r2SCAN meta-GGA run on ZrGe2 in Fddd finished: density of states within about 0.2 eV of the Fermi level = 0.311 states/eV per atom, Drude plasma energy (mean over directions) = 5.457 eV, resistivity times mean free path, ρλ (mean over directions) = 13.86 10⁻¹⁶ Ω m²